Calculated properties

| Crystal | Space group | System | Functional | Result | experiment |
|---|---|---|---|---|---|
| Ni3Al4 | C2/m | - | PBEsol | DOS within ~0.2 eV of E_F 0.492 states/eV per atom | - |
| GaAlN₂(112̄0) surface | P3m1, No. 156 | slab thickness = 6.3 Å | PBE | surface formation energy 1.9 J m⁻² | - |
| MoGeSi(110) surface | I4mm, No. 107 | slab thickness = 4.6 Å | vdW-DF-C09 | DOS within ~0.2 eV of E_F 0.716 states/eV per atom | - |
| K₄BrCl₃ | Im3̄m, No. 229 | - | PBE | calculated E_gap 4.5 eV | - |
| Li2RhPtGa4 | R-3m | neutral Li vacancy, 32-atom cell, from the pure elements | PBE | E_f 0.6 eV | - |
| zinc blende CdTe(110) surface | - | slab thickness = 14.0 Å | PBE+D3 | E_vac − E_CBM 4.1 eV | CdTe (zinc blende, F-43m): electron affinity = 4.28 eV (300 K) |
| WMoSi₄(110) surface | C2/m, No. 12 | slab thickness = 8.9 Å | PBE | work function φ 5.0 eV | - |
| PtS₂(001) surface | Pnnm, No. 58 | slab thickness = 3.7 Å | PBEsol | surface formation energy 0.1 J m⁻² | - |